Computed values

Calculations on RuCpEt(CO)2 adsorbed on Si(100)-(2×1), with one H on each dimer atom (molecular adsorption, coverage 0.85 nm⁻²) with HSE06-D3//r²SCAN+rVV10 (remark: not checked against measurements) yield an adsorbate binding energy E_b (more negative = stronger binding) of -0.64 eV.
Calculations on HNEtMe adsorbed on α-cristobalite SiO2(101) with 4.9 single silanols per nm² (coverage 0.61 per nm², intact) with HSE06-D3//r²SCAN+rVV10 (remark: the same calculation in r2SCAN+rVV10 missed its lab check; at best metastable, as a reacted form is lower in r2SCAN+rVV10) yield an adsorbate binding energy E_b (more negative = stronger binding) of -0.96 eV.
With r²SCAN+rVV10, we obtain for SiCl₄ on fluorinated m-HfO₂(1̄11), surface F density 18.3 × 10¹⁴ cm⁻² (molecular adsorption, coverage 0.76 nm⁻²) (remark: not checked against measurements; the surface is metastable, as it has a lower form) an adsorbate binding energy E_b (more negative = stronger binding) of -0.46 eV.
With ωB97M-V//r²SCAN+rVV10, we obtain for HfCl₄ adsorbed on fluorinated α-Al₂O₃(0001) with 5.1 terminal F and 5.1 bridging F per nm² (molecular adsorption, coverage 0.73 nm⁻²) (remark: not checked against measurements) an adsorbate binding energy E_b (more negative = stronger binding) of -1.11 eV.
With RPBE//rev-vdW-DF2, we obtain for Ru(tmm)(CO)3 adsorbed on Ru(0001) (tmm: trimethylenemethane) (remark: the same calculation in rev-vdW-DF2 missed its lab check; some starts fell apart, so it may be short-lived) an adsorption energy ΔE_ads (exothermic negative) of -1.07 eV and a ΔE_f [Ru(s), CH₄(g), H₂O(g), H₂(g) reference] of 9.73 eV.
Calculations on CH₃NCH₂ on the (321) surface of molybdenum with r²SCAN+rVV10//rev-vdW-DF2 (remark: the same calculation in rev-vdW-DF2 missed its lab check) yield an adsorption energy ΔE_ads (exothermic negative) of -2.94 eV and a formation energy relative to CH₄(g), NH₃(g) and H₂(g) of 0.55 eV.
With rev-vdW-DF2//r²SCAN+rVV10, we obtain for adsorbed SiH₂Cl₂ on a bare β-Si₃N₄ (0001) surface (molecular adsorption, coverage 0.67 nm⁻²) (remark: not checked against measurements; partly dissociated, with a bond stretched by over 18%; the surface is metastable, as it has a lower form; at best metastable, as a reacted form is lower in r2SCAN+rVV10) an adsorbate binding energy E_b (more negative = stronger binding) of -3.19 eV.